First-principles data

| Crystal | Symmetry | Theory | Result | observed |
|---|---|---|---|---|
| Bi₁₄PdBr₁₆ | P1̄ | r²SCAN+rVV10 shifted to the HSE06 gap | refractive index for 589 nm light polarised at an angle of 53° to the a-axis 3.05; n (λ = 589 nm, E at 14° to b) 3.39; refractive index for 589 nm light polarised at an angle of 37° to the a-axis 3.55 | - |
| Sr₃GeO₅ | I4/mcm | r²SCAN shifted to the HSE06 gap | index of refraction at 589 nm for light polarized perpendicular to the c-axis 1.84; RI at 589 nm (along c) 1.85 | - |
| SrSnTeSe | Pmm2 | r²SCAN+rVV10 shifted to the HSE06 gap | index of refraction for a-polarized light (589 nm) 3.23; refractive index n along [010] at λ = 589 nm 2.95; RI at 589 nm (along c) 2.97 | - |
| CsTlSc₂Br₈ | R3̄ | r²SCAN+rVV10 shifted to the HSE06 gap | index of refraction at 589 nm for light polarized perpendicular to the c-axis 1.88; RI at 589 nm (along c) 1.87 | - |
| LiZnAlF₆ | P3̄1c | r²SCAN shifted to the HSE06 gap | index of refraction at 589 nm for light polarized perpendicular to the c-axis 1.43; RI at 589 nm (along c) 1.40 | - |
| InGaGeF₆ | P3m1 | r²SCAN+rVV10 shifted to the HSE06 gap | index of refraction at 589 nm for light polarized perpendicular to the c-axis 1.76; RI at 589 nm (along c) 1.71 | - |
| NpCl₅ | I4/m | r²SCAN+rVV10 shifted to the HSE06 gap | index of refraction at 589 nm for light polarized perpendicular to the c-axis 2.12; RI at 589 nm (along c) 1.88 | - |
| KCeAuSe₃ | Cmcm | r²SCAN+rVV10 shifted to the HSE06 gap | index of refraction for a-polarized light (589 nm) 3.47; refractive index n along [010] at λ = 589 nm 2.95; RI at 589 nm (along c) 4.36 | - |
| PrNdO₂Cl₂ | P4mm | r²SCAN shifted to the HSE06 gap | index of refraction at 589 nm for light polarized perpendicular to the c-axis 2.03; RI at 589 nm (along c) 1.99 | - |
| ordered Na₀.₅Li₁.₅ThSe₃ | C2/m | r²SCAN shifted to the HSE06 gap | refractive index n for 589 nm light polarised at 4° to the c axis 2.53; refractive index n along [010] at λ = 589 nm 2.67; refractive index nearly perpendicular to (100) at a wavelength of 589 nm 2.67 | - |
| Y4Al2O9 | P21/c | r²SCAN shifted to the HSE06 gap | refractive index n for 589 nm light polarised at 4° to the c axis 1.82; refractive index n along [010] at λ = 589 nm 1.83; refractive index nearly perpendicular to (100) at a wavelength of 589 nm 1.84 | Y4Al2O9 (phase not stated): refractive index = 1.76 (sputtered film, middle of transparent range) |
| FeB₂O₄ | P1̄ | r²SCAN+U shifted to the HSE06 gap | n (λ = 589 nm, E at 39° to b) 1.82; refractive index for 589 nm light polarised at an angle of 36° to the a-axis 1.82; n (λ = 589 nm, E at 60° to b) 1.83 | - |
| Ra₂ZnSb₂ | Ibam | r²SCAN+rVV10 shifted to the HSE06 gap | index of refraction for a-polarized light (589 nm) 4.22; refractive index n along [010] at λ = 589 nm 3.96; RI at 589 nm (along c) 3.81 | - |
| Rb₂MgSiS₄ | Fddd | r²SCAN+rVV10 shifted to the HSE06 gap | index of refraction for a-polarized light (589 nm) 1.98; refractive index n along [010] at λ = 589 nm 1.94; RI at 589 nm (along c) 1.92 | - |
| La₂SF₄ | R3̄m | r²SCAN shifted to the HSE06 gap | index of refraction at 589 nm for light polarized perpendicular to the c-axis 1.98; RI at 589 nm (along c) 1.96 | - |
| Cs₂PtTeO₆ | P3̄m1 | r²SCAN shifted to the HSE06 gap | index of refraction at 589 nm for light polarized perpendicular to the c-axis 1.80; RI at 589 nm (along c) 2.12 | - |
| LiH₂At | Cmcm | r²SCAN+rVV10 shifted to the HSE06 gap | index of refraction for a-polarized light (589 nm) 1.90; refractive index n along [010] at λ = 589 nm 1.86; RI at 589 nm (along c) 1.92 | - |
| AuF2 | Cmce | r²SCAN+rVV10 shifted to the HSE06 gap | index of refraction for a-polarized light (589 nm) 3.49; refractive index n along [010] at λ = 589 nm 1.79; RI at 589 nm (along c) 3.12 | - |
| C7H12O10SZn | Cc | r²SCAN+rVV10 shifted to the HSE06 gap | refractive index n for 589 nm light polarised at 20° to the c axis 1.55; refractive index n along [010] at λ = 589 nm 1.80; refractive index for 589 nm light polarised at an angle of 25° to the a-axis 1.81 | - |
| Ca₃SnTe₄ | P4/mmm | r²SCAN+rVV10 shifted to the HSE06 gap | index of refraction at 589 nm for light polarized perpendicular to the c-axis 1.93; RI at 589 nm (along c) 3.25 | - |
| Cs₃AsSe₄ | Pnma | r²SCAN+rVV10 shifted to the HSE06 gap | index of refraction for a-polarized light (589 nm) 2.27; refractive index n along [010] at λ = 589 nm 2.26; RI at 589 nm (along c) 2.22 | - |
| RbAg₂Cd₂Cl₇ | I4/mmm | r²SCAN+rVV10 shifted to the HSE06 gap | index of refraction at 589 nm for light polarized perpendicular to the c-axis 1.90; RI at 589 nm (along c) 1.88 | - |
| NaAgSnCl₆ | P3̄1c | r²SCAN+rVV10 shifted to the HSE06 gap | index of refraction at 589 nm for light polarized perpendicular to the c-axis 1.95; RI at 589 nm (along c) 1.97 | - |
| HoYO₂Te | P2₁/m | r²SCAN shifted to the HSE06 gap | refractive index at 589 nm normal to the bc plane 2.41; refractive index n along [010] at λ = 589 nm 2.47; RI at 589 nm (along c) 2.58 | - |
| Mn₂HfSe₄ | P4₁22 | r²SCAN shifted to the HSE06 gap | index of refraction at 589 nm for light polarized perpendicular to the c-axis 3.31; RI at 589 nm (along c) 3.29 | - |
| Lu₂TiO₅ | Cmcm | r²SCAN shifted to the HSE06 gap | index of refraction for a-polarized light (589 nm) 1.99; refractive index n along [010] at λ = 589 nm 2.03; RI at 589 nm (along c) 2.04 | - |
| Ba7Sc7F34 | C2/m | r²SCAN shifted to the HSE06 gap | refractive index n along [010] at λ = 589 nm 1.38; refractive index n for 589 nm light polarised at 31° to the c axis 1.48; refractive index for 589 nm light polarised at an angle of 19° to the a-axis 1.54 | - |
| Ba₂FeTeO₆ | I4/mmm | r²SCAN+U shifted to the HSE06 gap | index of refraction at 589 nm for light polarized perpendicular to the c-axis 2.08; RI at 589 nm (along c) 2.09 | - |
| CdMn₂Cl₆ | C2/m | r²SCAN+U+rVV10 shifted to the HSE06 gap | refractive index n for 589 nm light polarised at 38° to the c axis 1.82; refractive index n along [010] at λ = 589 nm 1.87; refractive index for 589 nm light polarised at an angle of 48° to the a-axis 1.87 | - |
| Na₃Sr₃BiSb₂ | P6̄2m | r²SCAN shifted to the HSE06 gap with spin–orbit coupling | index of refraction at 589 nm for light polarized perpendicular to the c-axis 4.07; RI at 589 nm (along c) 3.48 | - |
| Tl₂Sn(BO₃)₂ | R3̄m | r²SCAN+rVV10 shifted to the HSE06 gap | index of refraction at 589 nm for light polarized perpendicular to the c-axis 2.07; RI at 589 nm (along c) 1.96 | - |
| Li2CaUSe4 | P2/m | r²SCAN shifted to the HSE06 gap | refractive index for 589 nm light polarised at an angle of 40° to the a-axis 2.30; refractive index n for 589 nm light polarised at 20° to the c axis 2.49; refractive index n along [010] at λ = 589 nm 2.52 | - |